Simulation summary

* Sr4BiSbN (Cmcm): r2SCAN+rVV10 total spin mag. moment incl. SO coupling 0.00 μB per formula unit